wurtzite GaN (P63mc), Li on Ga's site next to S on N's site, charge -1; r2SCAN meta-GGA (remark: such values missed their lab check, which had only other elements); mean initial-state Ga 2p binding energy shift of 2 atoms at 2.8 Å from the defect centre, relative to the pristine crystal 0.05 eV; initial-state Ga 2p BE shift vs. pristine bulk (one atom, 2.9 Å from defect center) 0.03 eV; initial-state Ga 2p BE shift vs. pristine bulk (one atom, 3.0 Å from defect center) -0.51 eV; mean initial-state Ga 2p binding energy shift of 3 atoms at 3.2 Å from the defect centre, relative to the pristine crystal -0.61 eV; mean initial-state Ga 2p binding energy shift of 2 atoms at 3.6 Å from the defect centre, relative to the pristine crystal -0.64 eV; mean initial-state Ga 2p binding energy shift of 2 atoms at 3.8 Å from the defect centre, relative to the pristine crystal -0.64 eV